Simulation summary

Q: What does r2SCAN+rVV10 give for amorphous Si20Ge14Se50S16 (remark: a learned potential made the glass)?
A: The harmonic heat capacity (500 K) is 0.395 J/(g K) and the harmonic heat capacity (600 K) is 0.400 J/(g K).

Task: estimate the r2SCAN+rVV10 result for amorphous 47.6Al2O3–42.9B2O3–9.5ZrO2 (mol%) (remark: a learned potential made the glass).
Answer: harmonic heat capacity (100 K) 0.253 J/(g K), harmonic heat capacity (150 K) 0.415 J/(g K), harmonic heat capacity (200 K) 0.558 J/(g K), harmonic heat capacity (250 K) 0.679 J/(g K), harmonic heat capacity (300 K) 0.779 J/(g K) and harmonic heat capacity (400 K) 0.930 J/(g K)

Q: What does r2SCAN+rVV10 give for amorphous 50.4Ta2O5–49.6GeO2 (mol%) (remark: a learned potential made the glass)?
A: The harmonic heat capacity (500 K) is 0.396 J/(g K) and the harmonic heat capacity (600 K) is 0.412 J/(g K).

Task: estimate the r2SCAN+rVV10 result for amorphous Si55H37N8 (2.264 g/cm3) (remark: a learned potential made the glass).
Answer: harmonic heat capacity (100 K) 0.300 J/(g K), harmonic heat capacity (150 K) 0.475 J/(g K), harmonic heat capacity (200 K) 0.629 J/(g K), harmonic heat capacity (250 K) 0.756 J/(g K), harmonic heat capacity (300 K) 0.857 J/(g K) and harmonic heat capacity (400 K) 1.00 J/(g K)